Rb3OBr (space group Pm-3m), electrons by HSE06 + spin-orbit coupling -> highest power factor over relaxation time (300 K) 2.5 ×10¹⁰ W/(m K² s), highest power factor over relaxation time (600 K) 7.0 ×10¹⁰ W/(m K² s), highest power factor over relaxation time (900 K) 13 ×10¹⁰ W/(m K² s)